Calculated properties

compound & space group & theory & density of states within about 0.4 eV of the Fermi energy [states/eV per atom] \\
\hline
CaRhN & P42/mmc, tetragonal & AM05 & 0.449 \\